Ba₂ZnAsBi (Cmc2₁, no. 36) was studied in MACE-MPA-0 (machine-learned potential), where its volume equals 35.7 Å³ per atom.

Within DFT (PBEsol), BeHg₃S₄ (I4̄2m, no. 121) is found to have an electron effective mass of 0.07 electron masses.